Compound  Space group  Case  Functional  Result
SrMg11Ni  C2/m  neutral Mg vacancy (next to 12 Mg, 1 Ni and 1 Sr), 52-atom cell  GGA-PBEsol  density of states within about 0.4 eV of the Fermi level 0.549 states/eV per atom
silver copper tin telluride Ag$_2$CuSnTe$_4$  I$\bar{4}$2m, No. 121  neutral $\mathrm{H_{i}}$, periodic cell with 32 atoms  HSE  density of states within about 0.4 eV of the Fermi level 0.324 states/eV per atom
Ga-Al compound Ga$_8$Al$_3$  C2/m, No. 12  -  GGA-PBEsol  density of states within about 0.4 eV of the Fermi level 0.375 states/eV per atom
Mn-Pt-Pd compound MnPt$_{14}$Pd  P4/mmm, No. 123  neutral $\mathrm{Pd_{Pt}}$ (site 2 of 5), periodic cell with 32 atoms  HSE  density of states within about 0.4 eV of the Fermi level 0.655 states/eV per atom; spin polarisation near the Fermi level -33.37 %; net spin moment of the cell 23.54 μB; largest spin moment on one atom 4.349 μB
lanthanum palladium gold arsenide La$_2$Pd$_3$AuAs$_4$  C222, No. 21  $\mathrm{Zr_{La}}$, 1 of 6 replaced  GGA-PBEsol  density of states within about 0.4 eV of the Fermi level 0.371 states/eV per atom
Ta-Nb-Al compound TaNbAl$_2$  P4/mmm, No. 123  -  TM  density of states within about 0.4 eV of the Fermi level 0.483 states/eV per atom
TiV$_3$C$_2$Ge$_2$  P3m1, No. 156  $\mathrm{As_{Ge}}$ (6-fold site), 1 of 8 replaced  DFT-LDA  density of states within about 0.4 eV of the Fermi level 0.590 states/eV per atom
Pt-Cu-Al compound Pt$_2$CuAl  P4/mmm, No. 123  -  SOGGA  density of states within about 0.4 eV of the Fermi level 0.211 states/eV per atom
InGa7  I4/mmm  -  HSE  density of states within about 0.4 eV of the Fermi level 0.361 states/eV per atom
Rb-Hg compound RbHg  P$\bar{1}$, No. 2  -  HSE12s+SOC  density of states within about 0.4 eV of the Fermi level 0.503 states/eV per atom
Sc3Sb2S  P-3m1  neutral S vacancy, 24-atom cell  r²SCAN  density of states within about 0.4 eV of the Fermi level 0.390 states/eV per atom
ZrNbSn2S8  Pm  Ga substituting for Sn (site 2 of 2), 1 in 8  r2SCAN+D3(BJ)+SOC  density of states within about 0.4 eV of the Fermi level 0.188 states/eV per atom
Ti-Ag-Cu-Al compound TiAg$_2$Cu$_3$Al$_4$  Cm, No. 8  neutral $\mathrm{V_{Ag}}$ (13-fold site), periodic cell with 30 atoms  r²SCAN  density of states within about 0.4 eV of the Fermi level 0.480 states/eV per atom
Hf-Ti-Ga compound HfTi$_3$Ga$_2$  Pmc2$_1$, No. 26  neutral $\mathrm{Ti_{i}}$, periodic cell with 24 atoms  LAK  density of states within about 0.4 eV of the Fermi level 0.910 states/eV per atom
molybdenum arsenide MoAs$_2$  C2/m, No. 12  $\mathrm{Ca_{Mo}}$, x_Ca = 16.7%  MS0  density of states within about 0.4 eV of the Fermi level 0.334 states/eV per atom
Ti3MoAlCo  Amm2  -  optPBE-vdW  density of states within about 0.4 eV of the Fermi level 0.821 states/eV per atom; spin polarisation near the Fermi level 6.05 %; largest spin moment on one atom 0.849 μB
platinum indium fluoride PtInF$_6$  P$\bar{1}$, No. 2  neutral $\mathrm{H_{i}}$, periodic cell with 32 atoms  HSE  density of states within about 0.4 eV of the Fermi level 0.116 states/eV per atom
tin germanide Sn$_3$Ge$_4$  P1, No. 1  $\mathrm{In_{Sn}}$ (site 2 of 6), 1 of 12 replaced  r²SCAN  density of states within about 0.4 eV of the Fermi level 0.126 states/eV per atom
Ca2Pd3Au  R-3m  neutral C interstitial, 24-atom cell  GGA-PBEsol  density of states within about 0.4 eV of the Fermi level 0.392 states/eV per atom
Pt-Pd-Ni compound Pt$_4$Pd$_3$Ni  C2/m, No. 12  neutral $\mathrm{Ni_{Pd}}$ (next to 2 Ni, 2 Pd and 8 Pt), periodic cell with 32 atoms  GGA-PBEsol  density of states within about 0.4 eV of the Fermi level 1.526 states/eV per atom; spin polarisation near the Fermi level -19.65 %; net spin moment of the cell 8.104 μB; largest spin moment on one atom 0.806 μB
Nb-Al compound NbAl$_3$  Pm$\bar{3}$m, No. 221  -  N12-SX  density of states within about 0.4 eV of the Fermi level 0.395 states/eV per atom
Co-Cu-Al compound CoCu$_3$Al$_6$  P3m1, No. 156  $\mathrm{Zn_{Al}}$ (site 6 of 6), 1 of 18 replaced  HSE  density of states within about 0.4 eV of the Fermi level 0.159 states/eV per atom
AuTeH  P$\bar{1}$, No. 2  -  r2SCAN+D3(BJ)  density of states within about 0.4 eV of the Fermi level 0.107 states/eV per atom
Ti$_4$C$_2$AsP  P$\bar{6}$m2, No. 187  neutral $\mathrm{Ti_{i}}$, periodic cell with 32 atoms  r2SCAN+D3(BJ)  density of states within about 0.4 eV of the Fermi level 0.400 states/eV per atom
WInO4  P21/c  -  r2SCAN+rVV10  density of states within about 0.4 eV of the Fermi level 0.395 states/eV per atom
YRh2PtB  P2/m  La substituting for Y, 1 in 6  optB88-vdW  density of states within about 0.4 eV of the Fermi level 0.168 states/eV per atom
Ta-Nb compound Ta$_4$Nb$_3$  R$\bar{3}$m, No. 166  neutral $\mathrm{V_{Ta}}$ (next to 4 Nb and 4 Ta), periodic cell with 28 atoms  HSE  density of states within about 0.4 eV of the Fermi level 1.003 states/eV per atom
Si$_2$GeSn  Pmm2, No. 25  $\mathrm{Sb_{Sn}}$ (next to 2 Ge and 2 Sn), 1 of 8 replaced  GGA-PBEsol  density of states within about 0.4 eV of the Fermi level 0.196 states/eV per atom
Y2Au  Pnma  -  AM05  density of states within about 0.4 eV of the Fermi level 0.872 states/eV per atom
Fe-Ga compound FeGa  R$\bar{3}$m, No. 166  -  r2SCAN+rVV10  density of states within about 0.4 eV of the Fermi level 0.442 states/eV per atom; spin polarisation near the Fermi level -58.98 %; largest spin moment on one atom 2.710 μB
CaCoMnGe2  I-4m2  -  DFT-LDA  density of states within about 0.4 eV of the Fermi level 0.644 states/eV per atom; spin polarisation near the Fermi level 1.27 %; largest spin moment on one atom 3.173 μB
hafnium tantalum carbide HfTaC$_2$  R$\bar{3}$m, No. 166  neutral $\mathrm{V_{Ta}}$, periodic cell with 28 atoms  rSCAN  density of states within about 0.4 eV of the Fermi level 0.203 states/eV per atom